Calculated properties

SnNbVS6 [P3m1], P substituting for S (site 5 of 6), 16.7% P; r2SCAN+D3(BJ); lattice constant a: 3.466 Å; lattice constant c: 17.12 Å; mean distance from the doped site to its 3 nearest neighbours: 2.474 Å; change in volume per atom: -0.828 %
monoclinic PdTeO3 [P21/m, no. 11]; r2SCAN+rVV10; lattice constant a: 3.884 Å; lattice constant b: 6.247 Å; lattice constant c: 6.396 Å